Simulation summary

crystal  case  theory  remark  result
reaction [Ga(H₂O)₆]³⁺ + C₂H₄NO₂⁻ ⇌ [Ga(C₂H₄NO₂)(H₂O)₄]²⁺ + 2 H₂O in aqueous solution  ligand, in any protonation state: glycinate  ωB97M-V/SMD//B3LYP-D4 with 12 explicit outer waters plus a DLPNO-CCSD(T) correction found without them  the same calculation in ωB97M-V/SMD missed its lab check; the method's mean absolute error on like measurements is 2.3 log units  lg K for complex formation at 25 °C 11.6
displacement of 2 H₂O from aqueous [Cu(C₃H₂O₄)(H₂O)₃] by C₃H₂O₄²⁻ to form [Cu(C₃H₂O₄)₂(H₂O)]²⁻  ligand, in any protonation state: malonate  ωB97M-V/SMD//B3LYP-D4 with no outer waters  this method missed its lab check; the method's mean absolute error on like measurements is 8.1 log units  lg K for complex formation at 25 °C 12.3; standard reaction free energy ΔG° at 25 °C -70.4 kJ mol⁻¹
the aqueous equilibrium [InF(H2O)5]²⁺ + F⁻ ⇌ [InF2(H2O)4]⁺ + H2O  -  LC-ωPBE-D3(BJ)/SMD//B3LYP-D4 with no outer waters  the same calculation in ωB97M-V/SMD missed its lab check; the method's mean absolute error on like measurements is 8.8 log units; a structure keeps a stray imaginary mode  lg K for complex formation at 25 °C 17.4
reaction [Zn(H₂O)₆]²⁺ + C₂H₃N₃ ⇌ [Zn(C₂H₃N₃)(H₂O)₅]²⁺ + H₂O in aqueous solution  ligand, in any protonation state: 1,2,3-triazole  PBE0-D3(BJ)/SMD//B3LYP-D4 with no outer waters  the same calculation in ωB97M-V/SMD missed its lab check; the method's mean absolute error on like measurements is 8.8 log units  lg K for complex formation at 25 °C 0.7